First-principles data

BaSrSi4 [P6/mmm]
functional: DFT (r2SCAN)
Ep,mid/Ep,max of the three principal plasma energies: 1

HgO [I4/mmm]
functional: r²SCAN+rVV10
Ep,mid/Ep,max of the three principal plasma energies: 1

Li4MgGa [P6/mmm]
functional: DFT (r2SCAN)
Ep,mid/Ep,max of the three principal plasma energies: 1
avg. imaginary dielectric constant from band-to-band transitions (800–2500 nm): 26.5
⟨σ_abs⟩/V over the 700–1350 nm band for a small sphere in H₂O: 4.0 μm² per μm³
⟨σ_abs⟩/V over the 400–700 nm band for a small sphere in H₂O: 33.7 μm² per μm³

K3AuHgC16 [P-6m2]
functional: DFT (r2SCAN)
Ep,mid/Ep,max of the three principal plasma energies: 1
CIELAB a* − b*: 1

PbBi2Te2 [P-3m1], wavelength: 350, thickness: 10
functional: DFT (PBEsol)
remark: only rough, in a semimetal
Ep,mid/Ep,max of the three principal plasma energies: 1

NaCa2N [R-3m]
functional: r²SCAN+rVV10
Ep,mid/Ep,max of the three principal plasma energies: 1

CdPo [F-43m]
functional: r²SCAN+rVV10
remark: only rough, in a semimetal
Ep,mid/Ep,max of the three principal plasma energies: 1

RaAc2Te3S3 [Pmmn]
functional: r²SCAN+rVV10
Ep,mid/Ep,max of the three principal plasma energies: 0.96

CaAlGe [P-6m2]
functional: DFT (r2SCAN)
Ep,mid/Ep,max of the three principal plasma energies: 1

Cs6HgC48 [P6/mmm]
functional: DFT (r2SCAN)
Ep,mid/Ep,max of the three principal plasma energies: 1
CIELAB a* − b*: -28

Li3MgPd2Ge2 [P-4m2]
functional: DFT (r2SCAN)
Ep,mid/Ep,max of the three principal plasma energies: 1

MgPdAs [F-43m]
functional: DFT (r2SCAN)
Ep,mid/Ep,max of the three principal plasma energies: 1